According to r2SCAN, Nb4O5 in Cmmm has a first-stage gravimetric Al uptake capacity of 4.0 %.

At the r2SCAN level, CaLa2Bi2 in Pnma shows a first-stage gravimetric Al uptake capacity of 2.2 %.

At the r2SCAN level, LaYO3 in Ibca shows a first-stage gravimetric Al uptake capacity of 14.7 %.

At the r2SCAN level, Tl2ZrO3 in Pnma shows a first-stage gravimetric Al uptake capacity of 2.5 %.